Calculated properties

the CH2CH2CH2CH2CH2CH2 ring adsorbed on Mo(321) was studied in r2SCAN+rVV10//rev-vdW-DF2 (remark: the same calculation in rev-vdW-DF2 missed its lab check on binding energies), where its ΔG_ads (harmonic approximation, 200 °C, 10 Pa) equals 0.28 eV, its ΔG_ads (harmonic approximation, 300 °C, 10 Pa) equals 0.51 eV and its ΔG_ads (harmonic approximation, 400 °C, 10 Pa) equals 0.74 eV.

AlH3(N(CH3)3)/Rh(111) was studied in r2SCAN+rVV10//rev-vdW-DF2 (remark: the same calculation in rev-vdW-DF2 missed its lab check on binding energies; the slab's lower magnetic state isn't used), where its ΔG_ads (harmonic approximation, 200 °C, 10 Pa) equals -3.35 eV, its ΔG_ads (harmonic approximation, 300 °C, 10 Pa) equals -3.09 eV and its ΔG_ads (harmonic approximation, 400 °C, 10 Pa) equals -2.83 eV.

CH3I adsorbed on the Co (0001) facet was studied in rev-vdW-DF2 (remark: this method missed its lab check on binding energies), where its ΔG_ads (harmonic approximation, 200 °C, 10 Pa) equals 0.15 eV, its ΔG_ads (harmonic approximation, 300 °C, 10 Pa) equals 0.37 eV and its ΔG_ads (harmonic approximation, 400 °C, 10 Pa) equals 0.58 eV.

Within r2SCAN+rVV10//rev-vdW-DF2, CH3N(CH3)CHO adsorbed on the Cu (111) facet (remark: the same calculation in rev-vdW-DF2 missed its lab check on binding energies) is found to have a ΔG_ads (harmonic approximation, 200 °C, 10 Pa) of 0.37 eV, a ΔG_ads (harmonic approximation, 300 °C, 10 Pa) of 0.61 eV and a ΔG_ads (harmonic approximation, 400 °C, 10 Pa) of 0.85 eV.

NHCHCHNH adsorbed on the Al/Ni termination of NiAl(110) was studied in rev-vdW-DF2 (remark: this method missed its lab check on binding energies), where its ΔG_ads (harmonic approximation, 200 °C, 10 Pa) equals -0.80 eV, its ΔG_ads (harmonic approximation, 300 °C, 10 Pa) equals -0.50 eV and its ΔG_ads (harmonic approximation, 400 °C, 10 Pa) equals -0.20 eV.

the Ir(211) surface with adsorbed Ir(acac)(CO)2 (acac: acetylacetonate) was studied in RPBE//rev-vdW-DF2 (remark: the same calculation in rev-vdW-DF2 missed its lab check on binding energies), where its ΔG_ads (harmonic approximation, 200 °C, 10 Pa) equals -0.60 eV, its ΔG_ads (harmonic approximation, 300 °C, 10 Pa) equals -0.31 eV and its ΔG_ads (harmonic approximation, 400 °C, 10 Pa) equals -0.02 eV.

CH3CCH adsorbed on the Ru (10-11) facet was studied in RPBE//rev-vdW-DF2 (remark: the same calculation in rev-vdW-DF2 missed its lab check on binding energies), where its ΔG_ads (harmonic approximation, 200 °C, 10 Pa) equals -1.05 eV, its ΔG_ads (harmonic approximation, 300 °C, 10 Pa) equals -0.79 eV and its ΔG_ads (harmonic approximation, 400 °C, 10 Pa) equals -0.53 eV.

Within optB88-vdW//rev-vdW-DF2, Al(N(CH3)2)F2 adsorbed on Al/Ir-terminated IrAl(110) (remark: the same calculation in rev-vdW-DF2 missed its lab check on binding energies) is found to have a ΔG_ads (harmonic approximation, 200 °C, 10 Pa) of -1.28 eV, a ΔG_ads (harmonic approximation, 300 °C, 10 Pa) of -0.99 eV and a ΔG_ads (harmonic approximation, 400 °C, 10 Pa) of -0.70 eV.